formula & symmetry & method & remark & energy of mixing from Ca and Li in the Fm-3m structure [meV/atom] \\
\hline
LiCa & P4/mmm & DFT (PBE) & doubtful: it includes the strain energy of another functional's geometry & -19.32 \\